Simulation summary

SnGe (C2/m) by DFT-PBEsol → calculated VBM–CBM gap 0.00 eV
Sc4As2Se3 (C2/m, #12) by DFT-PBEsol → calculated VBM–CBM gap 0.00 eV
ordered Mg0.5Cd0.5CoTe2 (I-4m2, #119) by DFT-HSE06 → calculated VBM–CBM gap 0.00 eV
AlTi3 (P63/mmc, #194), +1% biaxial strain in (11-20), no Poisson relaxation by rVV10 → calculated VBM–CBM gap 0.00 eV [measured: unstrained AlTi3 (P63/mmc): band gap = 0 eV (metallic, no gap)]
Sn2Ir (Fm-3m, #225) by HSEsol → calculated VBM–CBM gap 0.00 eV [measured: band gap = 0 eV (a metal, no gap)]
Sr3SiSe (Imma, #74) by TM → calculated VBM–CBM gap 0.31 eV
Ti2S3 (R-3c, #167) by DFT-HSE06 → calculated VBM–CBM gap 0.00 eV
ordered Mg0.25Cd0.75Se0.25Te0.75 (P3m1, #156) by DFT (LDA) → calculated VBM–CBM gap 0.41 eV
PN2Cl5 (P1, #1), at 1.5 GPa by GW (G₀W₀@HSE06) → calculated VBM–CBM gap 6.54 eV
AuMo4GeC2 (P-6m2, #187), [11-20] axis strained uniaxially by -2.4% by DFT-r2SCAN → calculated VBM–CBM gap 0.00 eV
ZnAu6Nb (P4/mmm, #123) by DFT-HSE06 → calculated VBM–CBM gap 0.00 eV
ordered Ga0.875Al0.125As0.25Sb0.75 (Pm, #6) by DFT-HSE06 → calculated VBM–CBM gap 0.43 eV